{"compound": "unsupported 6-cation-layer Hf₀.₅Zr₀.₅O₂ (001) slab cleaved from the tetragonal P42/nmc phase", "system": "indexed on a 3.6 × 3.6 × 5.2 Å cell, Hf and Zr in alternate planes, with 1 × (O replaced by 2 Cl) on each face per 26 Å² cell", "method": "r²SCAN+rVV10", "remark": "not checked against measurements; the film left that phase as it relaxed, and what it became depends on the search", "spacing between cation layers 1 and 2 (counted from the surface, mean of both faces) [Å]": 2.454, "spacing between cation layers 2 and 3 (counted from the surface, mean of both faces) [Å]": 2.593, "spacing between cation layers 3 and 4 (counted from the surface, mean of both faces) [Å]": 2.595}
{"compound": "freestanding (1̄11)-oriented monoclinic HfO₂ (P21/c) thin film with a thickness of 5 cation layers", "system": "with 2 × (O replaced by NH) on each face per 44 Å² cell", "method": "r²SCAN+rVV10", "remark": "not checked against measurements", "spacing between cation layers 1 and 2 (counted from the surface, mean of both faces) [Å]": 3.104, "spacing between cation layers 2 and 3 (counted from the surface, mean of both faces) [Å]": 3.147}
{"compound": "free-standing (100) slab of antipolar orthorhombic (Pbca) ZrO₂ with 6 cation layers", "system": "indexed on a 10.1 × 5.3 × 5.1 Å cell, at +3% biaxial strain, bare", "method": "r²SCAN+rVV10", "remark": "not checked against measurements; it may have no barrier to the lower form; only metastable", "spacing between cation layers 1 and 2 (counted from the surface, mean of both faces) [Å]": 2.185, "spacing between cation layers 2 and 3 (counted from the surface, mean of both faces) [Å]": 2.668, "spacing between cation layers 3 and 4 (counted from the surface, mean of both faces) [Å]": 2.230}